lanthanum-doped ZrO2 in the polar Pca2_1 phase, La on 6.25% of cation sites with compensating V_O on 1.56% of O sites, ε_biax = -2%, (111) film, one Zr30La2O63 SQS, monodomain, axes: 1 long, 3 along P (P = 0 in fluorite) / r²SCAN (remark: not checked against measurements) / effective piezoelectric coefficient d33,f of a clamped film along the film normal -6.74 pm/V
am-InGaZnO4, O atom (of a hydroxyl; neighbours Zn at 1.91 Å (which has 4 O), Ga at 2.13 Å (5 O), In at 2.31 Å (6 O); H at 0.979 Å; 0.98 Å from the defect) at interstitial H (charge +1; as a hydroxyl; nearest metals Zn at 2.2 Å, In at 2.5 Å, In at 2.6 Å, Ga at 2.6 Å and In at 2.7 Å), broadening width 1 eV, energies corrected to reproduce the experimental peak in ZnO / r2SCAN with a full core hole (remark: such values missed their lab check; a learned potential made the glass) / onset energy of the oxygen K-edge NEXAFS spectrum at the 0.25 Mb level 533.86 eV / normalized first moment of the O K-edge XAS spectrum over 528–548 eV 539.32 eV / position of the only O K-edge absorption peak 536.5 eV
SiClI3* ⟶ SiI3* + Cl* at the Si-terminated (011) facet of PtSi (lattice constants b < a < c) / RPBE//rev-vdW-DF2 (remark: not checked against measurements; a pose with a barely broken bond is lower) / reaction energy with each species adsorbed separately -1.56 eV
AlMe3 adsorbed on InP(100)-(2×2), ending in P dimers with one H each, coverage 0.72 × 10¹⁴ cm⁻², molecular state / ωB97M-V//r2SCAN+rVV10 (remark: not checked against measurements; at best metastable, as a reacted form is lower in r2SCAN+rVV10) / adsorption energy with respect to half a free trimethylaluminium dimer -0.65 eV